Simulation summary

crystal; symmetry; functional; remark; optical absorption edge taken at α = 1 μm⁻¹ [eV]
orthorhombic perovskite SrZrO3; No. 62; r2SCAN with independent particles and HSE06's gap, where absorption reaches 1 per μm; by direct transitions alone, 0.18 eV above the indirect gap; 5.51